Calculations on GaAl2B2N5 in Imm2 (at 4 GPa) with HSE06 yield a calculated lowest direct band-gap energy E_dir of 4.164 eV. Calculations on monoclinic In3Te2S2 in C2/m with r2SCAN yield a DOS near E_F (about ±0.4 eV) of 0.225 states/eV per atom, a G_VRH of 21.82 GPa, a VRH-averaged elastic modulus E of 56.24 GPa, a largest normal-mode wavenumber at the simulation cell's Brillouin-zone center of 226.1 1/cm, a Poisson's ratio (Hill) of 0.289 and a longitudinal acoustic velocity (polycrystalline average) of 3.533 km/s. Calculations on TaCu2 in P6/mmm with r2SCAN yield a DOS near E_F (about ±0.2 eV) of 0.318 states/eV per atom, a mean Fermi velocity ⟨v_F⟩ of 5.471 10⁵ m/s, a direction-averaged Drude plasma frequency of 4.852 eV, an intraband plasma energy for polarisation parallel to the basal plane of 2.684 eV, a Drude plasma frequency for light polarized along c of 7.497 eV and a ρ_0λ averaged over transport directions of 14.90 10⁻¹⁶ Ω m². Calculations on BeMgCd2TeSe3 in Cm with r2SCAN yield an average distance d_avg from Te to the 4 nearest atoms of 2.689 Å and an average distance d_avg from Se to the 4 nearest atoms of 2.555 Å.